DFT results

[PBEsol] ZnSnBi2 in Pmmn: mean atomic volume = 27 Å³ per atom